r²SCAN + T-matrix gives As on B's site in zinc-blende BP (F-43m) (charge +1, 1 unpaired electron) (remark: not checked against measurements; leaves out scattering by the defect's spin or reorientation) a phonon-scattering resonance frequency f_res of 4.0 THz.
HSE06 on r²SCAN geometries predicts that an O atom (bonded to 4 In; 3.60 Å from the defect) at interstitial H (charge +1; as a hydroxyl; nearest metals Ga at 2.5 Å, In at 2.7 Å, Ga at 2.9 Å, Ga at 3.2 Å and In at 3.2 Å) in amorphous In-Ga oxide (In:Ga = 3:1) (remark: such values missed their lab check; a learned potential made the glass) has a ¹⁷O QCC (C_Q) of 3.02 MHz.
HSE06 ΔSCF on r²SCAN+rVV10 geometries gives a Ta atom (bonded to 5 Cl, and to O of the surface) of intact adsorbed TaCl5 on amorphous SiO2 with 4.1 OH per nm² (coverage 0.69 per nm²) (remark: not checked against measurements; one small patch, and a learned potential made the glass; the surface is metastable, as it has a lower form; less sure for a transition metal in a compound) a Ta 4f7/2 core-level shift with respect to Ta bound to 5 Cl atoms in gaseous TaCl5 of -0.93 eV.
r²SCAN on r²SCAN+rVV10 geometries predicts that a C atom (bonded to 3 H and N; one of 2 alike) of intact adsorbed HNMe2 on clean (100)-oriented MgO surface (surface coverage 0.71 nm⁻²) has an atoms-in-molecules (AIM) charge on C in the ground state of 0.38 e, a Bader charge of C with the core hole (hole charge included) of -0.78 e and a ΔN_Bader of the adsorbate (core-hole state minus ground state, overestimates charge transfer) of 0.10.
PBE0-D3(BJ)//ωB97X-D3(BJ) gives the gas-phase dissociative ionization e⁻ + SiMe(NMe2)3 → SiMe(NMe2)2⁺ + NMe2 + 2 e⁻ (remark: not checked against measurements) a thermochemical onset at 0 K of 9.15 eV.
r²SCAN+rVV10 with HSE06 band edges predicts that the point defect Al_In in indium phosphide (chemical potentials referenced to the elemental phases) (remark: not checked against measurements) has a formation energy for E_F in the middle of the band gap of -0.65 eV and a favoured charge state with the Fermi energy at the middle of the band gap of 0.00 e.
transition-state theory on optB88-vdW//r²SCAN+rVV10 predicts that the reaction N-H* + WOCl4 → N-WCl4(OH)* on amorphous Si3N4 with 4.3 NH2 and 4.3 NH per nm² (1.16 nm² cell, gas at 10 Pa) (remark: r2SCAN+rVV10 missed its lab check on sticking probabilities; includes a surface proton's move; its edge-sharing tetrahedra may be unusually reactive; one patch of a glass that a learned potential made; other bonds change too; the slab has a lower form) has a log k (base 10, k in s⁻¹) for the surface reaction from the adsorbed state at 250 °C of 0.3.
r²SCAN predicts that a free-standing 0.68 nm thick (110) film of MoSi2 (I4/mmm) (3 atomic layers, with 5.6 H atoms/nm² adsorbed in an ordered layer on the top face) has a N(E_F) per atom of the conductor of 0.308 states/(eV atom).
RPBE gives aluminum at the coincidence-lattice interface of iridium (111) with the (0001) face of β-phase Si3N4 (1 solute per 1.60 nm², 25:3 surface unit cell match, twist angle 30°, Si3N4 strain 3.2% and 3.2%) (remark: not checked against measurements; an idealized interface, with no sites tried inside the Si3N4) a solute segregation energy to the lowest-energy site from a substitutional site in bulk Ir (negative if bound) of -0.65 eV.
LAK on r²SCAN geometries predicts that an In atom (neighbours O at 2.05, 2.10, 2.11, 2.18 and 2.38 Å; nearest metal In at 3.10 Å; 3.86 Å from the defect) at an O vacancy (charge +1; the missing O was bonded to 2 In and 1 Ga; nearest metals In at 1.8 Å, In at 2.1 Å, Ga at 2.3 Å, In at 3.0 Å and Ga at 3.4 Å) in amorphous multicomponent oxide with In, Ga and Zn cations in a mole ratio of 3:2:1 (remark: a learned potential made the glass; it may ionize in a larger cell; this form is never the stable one in HSE06) has a s-like net spin within the atom's PAW radius of 0.002 electrons, a n_p↑ − n_p↓ within the atomic PAW sphere of 0.000 electrons and a d spin density integrated over the atom's PAW sphere of 0.000 electrons.
PBEsol at r²SCAN's lattice gives the point defect N_i in IGZO (#10) (Ga and Zn ordered in rows, charge +2, C1 symmetry, local vibrational mode: the 2nd highest of 3 found about its light atoms, an asymmetric O-N-O stretch) (remark: its lab check passed, but had no case like this; further local modes may be missing) a harmonic vibrational frequency of 989 cm⁻¹.
detailed balance with unit sticking on rev-vdW-DF2 gives adsorbed CH3CH2CHCH2 on Rh(211) (remark: this method missed its lab check on binding energies) a desorption rate constant at 200 °C, log10(k/s⁻¹) of -1.2, a desorption rate constant at 300 °C, log10(k/s⁻¹) of 2.0 and a desorption rate constant at 400 °C, log10(k/s⁻¹) of 4.3.